## Sc3Sn7 in Cmmm
r2SCAN results
enthalpy of formation: -0.35 eV per atom